At the DFT-LDA level, 2H-WSe₂ (P6₃/mmc) ([11-20]–[1-100] shear strain: +3.6%) shows a lowest optical phonon frequency at Γ (imaginary shown as negative) of 24.29 1/cm.

At the PET-MAD-S 1.6 (machine-learned potential) level, Ca4 Ga1 Sb1 (P4/mmm) shows a lowest optical phonon frequency at Γ (imaginary shown as negative) of 75.34 1/cm.

According to r2SCAN meta-GGA, B3 BeTe (-0.75% [110] uniaxial strain) has a lowest optical phonon frequency at Γ (imaginary shown as negative) of 456.5 1/cm, an average κL at 300 K of 80.35 W/(m K) and an orientation-averaged phonon thermal conductivity at 300 K for isotopically pure material of 164.2 W/(m K).

At the r2SCAN meta-GGA level, As2 Br1 Cl1 Pb4 (P2/m) shows a lowest optical phonon frequency at Γ (imaginary shown as negative) of 32.34 1/cm.

According to vdW-DF-cx, wurtzite CdS has a lowest optical phonon frequency at Γ (imaginary shown as negative) of 29.44 1/cm.

At the PET-OMat-S (machine-learned potential) level, Co4 Nb1 Ni1 (F-43m) shows a lowest optical phonon frequency at Γ (imaginary shown as negative) of 79.02 1/cm.

According to DFT (PBEsol), NbVFe (Imma) has a lowest optical phonon frequency at Γ (imaginary shown as negative) of 111.5 1/cm.

At the r2SCAN+D3(BJ) level, Bi1 Si1 Te3 (P-31m) shows a lowest optical phonon frequency at Γ (imaginary shown as negative) of 26.58 1/cm.

At the DFT (PBEsol) level, Al1 Ga3 In1 N5 (R3m) shows a lowest optical phonon frequency at Γ (imaginary shown as negative) of 66.97 1/cm.

At the PET-OMat-S (machine-learned potential) level, Ge4 S2 Se3 Sn1 (R3m) shows a lowest optical phonon frequency at Γ (imaginary shown as negative) of 36.28 1/cm.

At the vdW-DF level, Al1 Cu2 Rh1 (P4/mmm) shows a lowest optical phonon frequency at Γ (imaginary shown as negative) of 144.7 1/cm.

At the DFT (PBEsol) level, Cl3 Cr1 (R-3c) shows a lowest optical phonon frequency at Γ (imaginary shown as negative) of 116.4 1/cm.

In the lab, Au1 In1 Te2 (amorphous) shows a refractive index of 3.8 (film, at 650 nm). At the r2SCAN meta-GGA level, Au1 In1 Te2 (P1) (biaxially strained by -1.6% in the (001) plane) shows a lowest optical phonon frequency at Γ (imaginary shown as negative) of 24.35 1/cm, a mean clamped-ion dielectric constant of 10.24 and a zero-frequency electronic refractive index (directional average) of 3.200.

According to HSE06 hybrid DFT, Mo1 Rh2 (P6₃/mmc) has a lowest optical phonon frequency at Γ (imaginary shown as negative) of 101.0 1/cm.

According to DFT (PBEsol), Al5P4As (I-4) (at 1 GPa) has a lowest optical phonon frequency at Γ (imaginary shown as negative) of 132.5 1/cm, an average κL at 300 K of 38.19 W/(m K), a κL (⊥ c, 300 K) of 38.29 W/(m K), a lattice thermal conductivity κL along c at 300 K of 37.97 W/(m K) and an orientation-averaged phonon thermal conductivity at 300 K for isotopically pure material of 38.19 W/(m K).

At the PET-OMat-S (machine-learned potential) level, Sn1 Ta1 V2 (Cmcm) (biaxially strained by -1.5% in the (001) plane) shows a lowest optical phonon frequency at Γ (imaginary shown as negative) of 86.32 1/cm.

According to LDA+U, KNa2VO4 (I-42m) (at 2.5 GPa) has a lowest optical phonon frequency at Γ (imaginary shown as negative) of 149.9 1/cm.

At the PET-OMat-S (machine-learned potential) level, Ag3 Ni2 (R-3m) shows a lowest optical phonon frequency at Γ (imaginary shown as negative) of 49.93 1/cm.

According to r2SCAN+D3(BJ), Br1 Cl2 Ga1 (C2/m) (under an applied pressure of 6 GPa) has a lowest optical phonon frequency at Γ (imaginary shown as negative) of -40.56 1/cm.

At the HSE06 hybrid DFT level, Cr3 Fe1 Mo2 (R-3m) (under an applied pressure of 12 GPa) shows a lowest optical phonon frequency at Γ (imaginary shown as negative) of 127.8 1/cm.

At the DFT (PBEsol) level, Bi2 Se3 (R-3c) shows a lowest optical phonon frequency at Γ (imaginary shown as negative) of 28.76 1/cm.

According to HSE06 hybrid DFT, CrB-type ZrSi (biaxially strained by +1% in the (010) plane) has a lowest optical phonon frequency at Γ (imaginary shown as negative) of 153.3 1/cm.

According to DFT (PBEsol), Ag2 Pb1 S3 (Cmc2₁) has a lowest optical phonon frequency at Γ (imaginary shown as negative) of 23.90 1/cm.

At the r2SCAN meta-GGA level, Ba2 Ca1 O6 W1 (C2/m) (under uniaxial strain of +2% in the [001] direction, other dimensions fixed) shows a lowest optical phonon frequency at Γ (imaginary shown as negative) of 37.24 1/cm, a mean clamped-ion dielectric constant of 4.153 and a zero-frequency electronic refractive index (directional average) of 2.038.

At the DFT (PBEsol) level, Al2 Ga1 V3 Zn6 (C2/m) (biaxially strained by -0.75% in the (001) plane) shows a lowest optical phonon frequency at Γ (imaginary shown as negative) of 122.2 1/cm.

At the PET-OMat-S (machine-learned potential) level, Ge1 Si1 W1 (P-62m) shows a lowest optical phonon frequency at Γ (imaginary shown as negative) of 61.31 1/cm.

At the r2SCAN meta-GGA level, Ba2TlSbO6 (I4/m) shows a lowest optical phonon frequency at Γ (imaginary shown as negative) of 33.80 1/cm.

According to PET-OMat-S (machine-learned potential), In4 N3 P1 (P3m1) has a lowest optical phonon frequency at Γ (imaginary shown as negative) of 46.69 1/cm.

At the SevenNet-l3i5 (machine-learned potential) level, P1 V1 (Cmcm) (remark: doubtful: it relaxed to a cell whose proportions differ from the given one's by over 8%) shows a lowest optical phonon frequency at Γ (imaginary shown as negative) of 116.8 1/cm.

According to r2SCAN meta-GGA, Cd4 Ge1 O8 Sn1 (C2/m) (biaxially strained by +1% in the (010) plane) has a lowest optical phonon frequency at Γ (imaginary shown as negative) of 59.59 1/cm.

According to HSE06 hybrid DFT, As1 P2 Te1 Y4 (Cmmm) has a lowest optical phonon frequency at Γ (imaginary shown as negative) of 90.84 1/cm.

According to r2SCAN meta-GGA, Cu4Zn2SiGeS8 (Pm) (on the lattice of Cu4Cd2SiGeS8) has a lowest optical phonon frequency at Γ (imaginary shown as negative) of 65.29 1/cm.